luzonite Ga3AlAs4 (P-43m), Pd on Al's site, an ordered alloy | r²SCAN with HSE06 band edges (remark: less sure for a partly filled d or f shell; a charge may not be stable) | ε(2+/+) − Ev 0.02 eV | Ec − ε(2+/+) 1.65 eV
pristine Ir(111), band of the rock of CH3 bonded to N (the highest in wavenumber of 3 such; one mode per cell) at the reacting site after the step SiMe3* → SiMe2* + Me* (earlier: SiMe3(NMe2) dissociates at its bond to NMe2), computational cell 1.0 nm² in area | PBEsol (remark: such values missed their lab check in r2SCAN+rVV10; the product may have lower forms) | band position (harmonic approximation) 1142 cm^-1
monoclinic zirconia (No. 14), F-Ti pair (F_O–Ti_Zr), most stable geometry for each charge state | HSE06 (remark: not checked against measurements) | defect relaxation volume for q = 0 -3.2 Å^3
rocksalt magnesium oxide, Na-Na pair (Na_Mg–Na_Mg), charge -1, spin 1/2, about C2v symmetry, nucleus: O with 4 Mg at 2.05 to 2.19 Å and 2 Na at 2.30 Å, with the most spin | HSE06 (remark: HSE06, which gave the structure, may spread the hole too far) | site-projected net spin of p character (PAW sphere) 0.553 electrons